Within PBE, ZnTe ((001) in-plane biaxial strain of +2.4%) is found to have a ΔE vs. the undeformed cell of 5.915 meV per atom and a direction-averaged in-plane stress σ$_{ip}$ (positive for tension) of 1.350 GPa.

W$_4$Se$_7$Te (Pm) ((001) in-plane biaxial strain of -1.6%) was studied in GFN1-xTB (tight binding) (remark: doubtful: it relaxed to a cell whose proportions differ from the given one's by over 8%), where its ΔE vs. the undeformed cell equals 5.996 meV per atom and its direction-averaged in-plane stress σ$_{ip}$ (positive for tension) equals -3.268 GPa.

2H-CuAlO$_2$ ((0001) in-plane biaxial strain of -1%) was studied in CHGNet 0.3.0 (machine-learned potential), where its ΔE vs. the undeformed cell equals 1.863 meV per atom and its direction-averaged in-plane stress σ$_{ip}$ (positive for tension) equals -2.813 GPa.

10H-ZnS (P63mc) (+2.4% uniaxial strain along [0001]) was studied in PBE, where its ΔE vs. the undeformed cell equals 4.072 meV per atom and its axial stress under uniaxial loading (tensile positive) equals 2.704 GPa.

CoNiSi$_4$ (P4/mmm) ((001) in-plane biaxial strain of -1.2%) was studied in MACE-MPA-0 (machine-learned potential), where its ΔE vs. the undeformed cell equals 2.295 meV per atom and its direction-averaged in-plane stress σ$_{ip}$ (positive for tension) equals -2.325 GPa.

InAlPSb (Pmm2) (+3% shear strain between [010] and [100]) was studied in PBE, where its ΔE vs. the undeformed cell equals 1.607 meV per atom and its shear stress equals 0.618 GPa.

Within r²SCAN, rhombohedral Al$_4$C$_3$ ((0001) in-plane biaxial strain of +3%) is found to have a ΔE vs. the undeformed cell of 26.64 meV per atom and a direction-averaged in-plane stress σ$_{ip}$ (positive for tension) of 11.83 GPa.

Al8P3As5 (Pm) (-3.6% uniaxial strain along [001], other dimensions held) was studied in PET-OMat-S (machine-learned potential), where its ΔE vs. the undeformed cell equals 13.56 meV per atom and its axial stress under uniaxial loading (tensile positive) equals -5.427 GPa.

Within PBEsol, SbBiN$_2$O (Cc) (under +5.4% shear between [010] and [001]) is found to have a ΔE vs. the undeformed cell of 3.640 meV per atom and a shear stress of 1.219 GPa.

HfZrO$_4$ (P$\bar{4}$m2) ((001) in-plane biaxial strain of +1.2%) was studied in r²SCAN, where its ΔE vs. the undeformed cell equals 5.630 meV per atom and its direction-averaged in-plane stress σ$_{ip}$ (positive for tension) equals 6.995 GPa.

Cd$_2$Ta$_2$O$_7$ (Fd$\bar{3}$m) (+2% uniaxial strain parallel to [110]) was studied in MACE-MPA-0 (machine-learned potential), where its ΔE vs. the undeformed cell equals 3.468 meV per atom and its axial stress under uniaxial loading (tensile positive) equals 4.138 GPa.

vacancy-ordered double perovskite Cs$_2$TiCl$_6$ (under +2.25% shear between [110] and [001]) was studied in PBE, where its ΔE vs. the undeformed cell equals 0.267 meV per atom and its shear stress equals 0.116 GPa.

AuSn8Sb (C222) (-0.8% biaxial strain in the (001) plane) was studied in PET-OMAD-S (machine-learned potential), where its ΔE vs. the undeformed cell equals 0.581 meV per atom and its direction-averaged in-plane stress σ$_{ip}$ (positive for tension) equals -0.443 GPa.

Within RPBE, Ruddlesden-Popper Ba$_2$ZrO$_4$ (I4/mmm) (+3% uniaxial strain parallel to [110]) (remark: doubtful: it includes the strain energy of another functional's geometry) is found to have a ΔE vs. the undeformed cell of 3.587 meV per atom.

Within WC, B2 TiZn (+1.6% equibiaxial strain in (001), other strain components zero) is found to have a ΔE vs. the undeformed cell of 6.021 meV per atom and a direction-averaged in-plane stress σ$_{ip}$ (positive for tension) of 3.958 GPa.

Within PBE+U+D3(BJ), Cu$_2$CdSnO$_4$ (C2/m) (+1.5% equibiaxial strain in (001), other strain components zero) is found to have a ΔE vs. the undeformed cell of 5.913 meV per atom and a direction-averaged in-plane stress σ$_{ip}$ (positive for tension) of 4.170 GPa.

Within PBEsol, Th$_2$Sn$_3$Bi$_3$ (R$\bar{3}$m) (+3% [0001] uniaxial strain, lateral dimensions fixed) is found to have a ΔE vs. the undeformed cell of 7.912 meV per atom and an axial stress under uniaxial loading (tensile positive) of 2.958 GPa.

C$_3$Si$_2$ (R3m) ((11$\bar{2}$0) in-plane biaxial strain of -3%) was studied in LDA, where its ΔE vs. the undeformed cell equals 33.28 meV per atom and its direction-averaged in-plane stress σ$_{ip}$ (positive for tension) equals -19.70 GPa.

beta-FeP$_4$ (C2/c) ((001) in-plane biaxial strain of -3%) was studied in PBEsol, where its ΔE vs. the undeformed cell equals 36.37 meV per atom and its direction-averaged in-plane stress σ$_{ip}$ (positive for tension) equals -14.44 GPa.

Within PET-OMat-S (machine-learned potential), CuInW$_2$O$_8$ (C2/c) (under +2.25% shear between [001] and [010]) is found to have a ΔE vs. the undeformed cell of 1.260 meV per atom and a shear stress of 1.449 GPa.

Within PBE+D3(BJ), SnMoS$_4$ (P$\bar{6}$m2) ((0001) in-plane biaxial strain of -2%) is found to have a ΔE vs. the undeformed cell of 12.45 meV per atom and a direction-averaged in-plane stress σ$_{ip}$ (positive for tension) of -5.166 GPa.

Co$_2$AgCu$_2$ (R$\bar{3}$m) ((0001) in-plane biaxial strain of +1.2%) was studied in EAM (force field), where its ΔE vs. the undeformed cell equals 2.485 meV per atom and its direction-averaged in-plane stress σ$_{ip}$ (positive for tension) equals 2.503 GPa.

Within PW91, InAlPAs (Pmm2) (-0.75% biaxial strain in the (001) plane) is found to have a ΔE vs. the undeformed cell of 0.948 meV per atom and a direction-averaged in-plane stress σ$_{ip}$ (positive for tension) of -0.743 GPa.

Within PET-MAD-S 1.6 (machine-learned potential), Cs3KAg2Sb2 (Pm) (+1.5% biaxial strain in the (001) plane) is found to have a ΔE vs. the undeformed cell of 0.951 meV per atom and a direction-averaged in-plane stress σ$_{ip}$ (positive for tension) of 0.238 GPa.